According to r2SCAN meta-GGA, near-interfacial O_i defect in an a-ZrO$_{2}$/a-Al$_{2}$O$_{3}$ stack (1.5 Å into the amorphous Al2O3 from interface 1, bonded to 1 Al + 3 Zr at charge +2, bonded to 3 Al + 1 Zr at charge -2) (remark: one site in one model; a metastable level in HSE06; the glass itself may hold the carrier; the defect moves or rebonds away from this site; its depth differs with its charge; the same calculation in HSE06 missed its lab check) has a transition level above valence band of amorphous ZrO2 (+2/+1) of 0.70 eV.
At the TASK level, O-deficient site (V_O) with added H close to the a-ZrO$_{2}$/a-SiO$_{2}$ interface (0.3 Å into the amorphous ZrO2 from interface 1) (remark: one site in one model; one charge is only metastable; the glass itself may hold the carrier; the passivant doesn't stay bonded at the defect; includes a wider rearrangement of the stack; the same calculation in HSE06 missed its lab check) shows a transition level above valence band of amorphous ZrO2 (+2/+1) of -0.32 eV.